Computed values

compound & system & method & remark & result \\
\hline
the aqueous reaction Si(OH)2(NH2)(OSiH3) + H2O2 → Si(OH)2(NH2)(OOH) + SiH3(OH) & undissociated molecules at 1 mol/L in pure water, no explicit solvent & LC-ωPBE-D3(BJ)/SMD//B3LYP-D4 & checked against only a few measurements & Gibbs energy of reaction at 25 °C 29.9 kJ/mol \\
H$_{3}$PO$_{4}$(aq) + Sn(OH)$_{3}$(OSiF$_{3}$)(aq) → SiF$_{3}$(OP(O)(OH)$_{2}$)(aq) + Sn(OH)$_{4}$(aq) & 1 molar in pure water, molecules treated as undissociated, explicit solvent omitted & ωB97M-V/SMD//B3LYP-D4 & checked against only a few measurements & Gibbs energy of reaction at 25 °C 25.7 kJ/mol; electronic energy of reaction 31.6 kJ/mol \\
transformation of HF plus SiH$_{3}$(OH) into SiH$_{2}$F(OH) plus H$_{2}$ under aqueous conditions & 1 molar in pure water, molecules treated as undissociated, explicit solvent omitted & r²SCAN-D4/SMD//B3LYP-D4 & checked against only a few measurements; the continuum hydrates HF too weakly & Gibbs energy of reaction at 25 °C -124.3 kJ/mol \\
transformation of Si(CH$_{3}$)$_{2}$(NH$_{2}$)(NHSiH$_{3}$) plus H$_{2}$O$_{2}$ into Si(CH$_{3}$)$_{2}$(NH$_{2}$)(OOH) plus SiH$_{3}$(NH$_{2}$) under aqueous conditions & 1 molar in pure water, molecules treated as undissociated, explicit solvent omitted & LC-ωPBE-D3(BJ)/SMD//B3LYP-D4 & checked against only a few measurements & Gibbs energy of reaction at 25 °C -23.8 kJ/mol \\